Within ωB97M-V without VV10//ωB97X-D3(BJ), gaseous HCOCl (name: formyl chloride) is found to have a dipole moment of 1.88 D.
a neutral Zn atom interacting with a neutral Ga atom in vacuum (lowest electronic state found, positive if the Ga end is positive) was studied in scalar-relativistic r2SCAN, where its dipole moment (2 Å apart) equals -0.43 D, its dipole moment (2.2 Å apart) equals -0.43 D and its dipole moment (2.4 Å apart) equals -0.40 D.
Within PBE0-D3(BJ), gaseous ReBr5 is found to have a dipole moment of 0.01 D, a HOMO energy of -7.50 eV, a calculated HOMO-LUMO gap of 2.93 eV, a zero-point energy of 11.6 kJ/mol, a standard entropy at 298 K of 452 J/(mol K) and a harmonic wavenumber of the strongest infrared band of 249 cm-1.
Within scalar-relativistic r2SCAN, a neutral Li atom interacting with a neutral Be atom in vacuum (lowest electronic state found, positive if the Be end is positive) is found to have a dipole moment (1.2 Å apart) of -1.93 D, a dipole moment (1.3 Å apart) of -3.08 D, a dipole moment (1.4 Å apart) of -3.01 D, a dipole moment (1.5 Å apart) of -2.98 D, a dipole moment (1.6 Å apart) of -2.98 D and a dipole moment (1.8 Å apart) of -3.18 D.
gaseous MgCl(NEt2) (name: chloro(diethylamido)magnesium) was studied in ωB97M-V without VV10//ωB97X-D3(BJ), where its dipole moment equals 2.68 D.
gaseous Bi(NHtBu)3 was studied in PBE0-D3(BJ), where its dipole moment equals 1.76 D, its HOMO energy equals -5.68 eV, its calculated HOMO-LUMO gap equals 5.38 eV, its zero-point energy equals 1083.2 kJ/mol, its standard entropy at 298 K equals 655 J/(mol K) and its harmonic wavenumber of the strongest infrared band equals 1248 cm-1.
Within PBE0-D3(BJ), gaseous GeCl3(OCH2CF3) is found to have a dipole moment of 1.64 D, a HOMO energy of -9.40 eV, a calculated HOMO-LUMO gap of 7.27 eV, a zero-point energy of 137.6 kJ/mol, a standard entropy at 298 K of 466 J/(mol K) and a harmonic wavenumber of the strongest infrared band of 1195 cm-1.
Within ωB97X-D3(BJ), gaseous RuH(C2H5)(CH3O)Cp(CO) (remark: a species has a lower, rearranged form) is found to have a dipole moment of 3.68 D.
gaseous C3H12BN (SMILES [BH3-][N+](C)(C)C) (from the crystal with space group R3m, 1 formula unit per primitive cell) was studied in rev-vdW-DF2, where its dipole moment equals 4.94 D, its lowest harmonic wavenumber equals 188 cm-1 and its mean B-N bond length equals 1.640 Å.
Within scalar-relativistic r2SCAN, a neutral He atom interacting with a neutral Si atom in vacuum (lowest electronic state found, positive if the Si end is positive) is found to have a dipole moment (0.6 Å apart) of -1.48 D, a dipole moment (0.7 Å apart) of -1.66 D, a dipole moment (0.8 Å apart) of -1.79 D, a dipole moment (0.9 Å apart) of -1.88 D, a dipole moment (1 Å apart) of -1.91 D and a dipole moment (1.1 Å apart) of -1.89 D.
Within PBE0-D3(BJ), gaseous Sr(nacnac)2 (nacnac: N,N'-dimethyl-2,4-pentanediiminato) is found to have a dipole moment of 0.01 D, a HOMO energy of -4.90 eV, a calculated HOMO-LUMO gap of 4.44 eV, a zero-point energy of 1006.9 kJ/mol, a standard entropy at 298 K of 696 J/(mol K) and a harmonic wavenumber of the strongest infrared band of 1545 cm-1.
gaseous SOCl (name: chlorooxosulfur) was studied in ωB97M-V without VV10//ωB97X-D3(BJ), where its dipole moment equals 1.60 D.
Within PBE0-D3(BJ), gaseous Fe(CO)4(NH3) is found to have a dipole moment of 5.16 D, a HOMO energy of -6.35 eV, a calculated HOMO-LUMO gap of 4.77 eV, a zero-point energy of 194.9 kJ/mol, a standard entropy at 298 K of 433 J/(mol K) and a harmonic wavenumber of the strongest infrared band of 2055 cm-1.
a neutral V atom interacting with a neutral Hg atom in vacuum (lowest electronic state found, positive if the Hg end is positive) was studied in scalar-relativistic r2SCAN, where its dipole moment (1.3 Å apart) equals -1.95 D, its dipole moment (1.4 Å apart) equals -2.15 D, its dipole moment (1.5 Å apart) equals -1.80 D, its dipole moment (1.6 Å apart) equals -1.43 D, its dipole moment (1.8 Å apart) equals -0.79 D and its dipole moment (2 Å apart) equals -0.22 D.
gaseous Co(CO)3 was studied in ωB97X-D3(BJ), where its dipole moment equals 0.00 D.
Within ωB97M-V without VV10//ωB97X-D3(BJ), gaseous AlCl(NiPr2) (name: chloro(diisopropylamido)aluminium) is found to have a dipole moment of 2.55 D.
gaseous AlMe2(NHiPr) was studied in PBE0-D3(BJ), where its dipole moment equals 0.38 D, its HOMO energy equals -6.57 eV, its calculated HOMO-LUMO gap equals 6.17 eV, its zero-point energy equals 476.9 kJ/mol, its standard entropy at 298 K equals 439 J/(mol K) and its harmonic wavenumber of the strongest infrared band equals 780 cm-1.
a neutral C atom interacting with a neutral Rb atom in vacuum (lowest electronic state found, positive if the Rb end is positive) was studied in scalar-relativistic r2SCAN, where its dipole moment (1.5 Å apart) equals 5.78 D, its dipole moment (1.6 Å apart) equals 5.97 D, its dipole moment (1.8 Å apart) equals 6.39 D, its dipole moment (2 Å apart) equals 5.74 D and its dipole moment (2.2 Å apart) equals 7.00 D.
Within scalar-relativistic r2SCAN, an isolated pair of neutral He and Zr atoms (lowest electronic state found, positive if the Zr end is positive) is found to have a dipole moment (2.2 Å apart) of -0.72 D and a dipole moment (2.4 Å apart) of -0.66 D.
Within PBE0-D3(BJ), gaseous AlCl3(py) (py: pyridine) is found to have a dipole moment of 8.88 D, a HOMO energy of -8.25 eV, a calculated HOMO-LUMO gap of 5.63 eV, a zero-point energy of 254.1 kJ/mol, a standard entropy at 298 K of 439 J/(mol K) and a harmonic wavenumber of the strongest infrared band of 558 cm-1.
gaseous InH2(NCO) was studied in PBE0-D3(BJ), where its dipole moment equals 3.95 D, its HOMO energy equals -8.02 eV, its calculated HOMO-LUMO gap equals 5.90 eV, its zero-point energy equals 65.4 kJ/mol, its standard entropy at 298 K equals 322 J/(mol K) and its harmonic wavenumber of the strongest infrared band equals 2329 cm-1.
gaseous BMe3(AsH3) (name: (arsine)trimethylboron) was studied in ωB97M-V without VV10//ωB97X-D3(BJ), where its dipole moment equals 0.15 D.
Within scalar-relativistic r2SCAN, a neutral P atom interacting with a neutral As atom in vacuum (lowest electronic state found, positive if the As end is positive) is found to have a dipole moment (1.1 Å apart) of 0.16 D, a dipole moment (1.2 Å apart) of -0.01 D, a dipole moment (1.3 Å apart) of -0.05 D, a dipole moment (1.4 Å apart) of -0.01 D, a dipole moment (1.5 Å apart) of 0.08 D and a dipole moment (1.6 Å apart) of 0.17 D.
Within scalar-relativistic r2SCAN, a neutral Be atom interacting with a neutral La atom in vacuum (lowest electronic state found, positive if the La end is positive) is found to have a dipole moment (1.5 Å apart) of 5.39 D, a dipole moment (1.6 Å apart) of 5.56 D, a dipole moment (1.8 Å apart) of 3.74 D, a dipole moment (2 Å apart) of 5.58 D, a dipole moment (2.2 Å apart) of 4.41 D and a dipole moment (2.4 Å apart) of 3.09 D.
Within ωB97X-D3(BJ), gaseous AlHF2 is found to have a dipole moment of 1.37 D.
Within ωB97M-V without VV10//ωB97X-D3(BJ), gaseous Zn(NH2) (name: amidozinc) is found to have a dipole moment of 1.06 D.
Within ωB97X-D3(BJ), gaseous RuH(Me-amd)2(OH)(CO) (Me-amd: N,N'-dimethylacetamidinate) is found to have a dipole moment of 2.19 D.
gaseous [Ca(NH2)2]2 was studied in PBE0-D3(BJ), where its dipole moment equals 8.36 D, its HOMO energy equals -4.55 eV, its calculated HOMO-LUMO gap equals 3.20 eV, its zero-point energy equals 255.4 kJ/mol, its standard entropy at 298 K equals 429 J/(mol K) and its harmonic wavenumber of the strongest infrared band equals 561 cm-1.
gaseous HfCp2(OMe)2 (name: bis(cyclopentadienyl)dimethoxohafnium) was studied in ωB97M-V without VV10//ωB97X-D3(BJ), where its dipole moment equals 0.90 D.
a neutral Cu atom interacting with a neutral Y atom in vacuum (lowest electronic state found, positive if the Y end is positive) was studied in scalar-relativistic r2SCAN, where its dipole moment (2 Å apart) equals 2.18 D and its dipole moment (2.2 Å apart) equals 0.81 D.
Within rev-vdW-DF2, gaseous Al(C14H28NSi3)(Et)2 (C14H28NSi3 has SMILES C[Si](C)(C)[C-]([Si](C)(C)C)[Si](C)(C)c1ccccn1) (from the crystal with space group P-1, 2 formula units per primitive cell) is found to have a dipole moment of 5.50 D, a mean Al-N bond length of 2.025 Å and a mean Al-C bond length of 2.019 Å.
gaseous CClI3 (name: chlorotriiodomethane) was studied in ωB97M-V without VV10//ωB97X-D3(BJ), where its dipole moment equals 0.44 D.